Task: estimate the MACE-MPA-0 (machine-learned potential) result for Pt7AlGe2 [I4/mmm].
Answer: arithmetic mean of the Voigt and Reuss shear moduli 59.61 GPa, Hill-averaged Young's modulus 162.4 GPa, elastic stiffness c11 267.2 GPa, elastic stiffness c12 182.1 GPa, elastic stiffness c13 166.0 GPa and elastic stiffness c33 220.1 GPa

Task: estimate the MACE-MPA-0 (machine-learned potential) result for Fe4PdPtNi10 [P2/m].
Answer: arithmetic mean of the Voigt and Reuss shear moduli 95.37 GPa, Hill-averaged Young's modulus 247.9 GPa, highest phonon frequency at q = 0 for the cell used in the calculation 260.8 cm⁻¹, alloy formation enthalpy from the Pbam parent compounds Fe2PdNi5 and Fe2PtNi5 0.118 meV per atom, polycrystalline Poisson's ratio ν (Hill average) 0.300 and longitudinal sound speed in the polycrystalline material 5.848 km s⁻¹

Q: What does MACE-MPA-0 (machine-learned potential) give for TaMnNiRh5 [Pmmm]?
A: The arithmetic mean of the Voigt and Reuss shear moduli is 115.2 GPa, the Hill-averaged Young's modulus is 296.6 GPa, the highest phonon frequency at q = 0 for the cell used in the calculation is 228.8 cm⁻¹, the alloy formation enthalpy from the P4/mmm parent compounds TaMnRh6 and TaMnNi6 is 7.714 meV per atom, the polycrystalline Poisson's ratio ν (Hill average) is 0.288 and the longitudinal sound speed in the polycrystalline material is 5.717 km s⁻¹.

Q: What does MACE-MPA-0 (machine-learned potential) give for InNiF6 [R-3]?
A: The arithmetic mean of the Voigt and Reuss shear moduli is 31.67 GPa, the Hill-averaged Young's modulus is 67.09 GPa, the elastic stiffness c11 is 63.02 GPa, the elastic stiffness c12 is -10.12 GPa, the elastic stiffness c13 is 13.64 GPa and the elastic stiffness c33 is 77.35 GPa.